Calculated properties

α-cristobalite SiO<sub>2</sub>(101) slab with single (Q3) silanols at a coverage of 4.9 nm⁻², C atom (in C6H18HfN3; bonded to 3 H and C; one of 2 alike) of the adsorbed product of the step O-Hf(NEtMe)3* + NH3 → O-Hf(NH2)(NEtMe)2* + HNEtMe (earlier: Hf(NEtMe)4 binds at O-H and loses NEtMe as HNEtMe), adsorbate coverage of 0.61 per nm² | PBEsol ΔSCF on r2SCAN+rVV10 geometries (remark: not checked against measurements; the product may have lower forms) | C 1s binding energy shift relative to C bonded to 3 H and one C in gas-phase Hf(NEtMe)4: -0.35 eV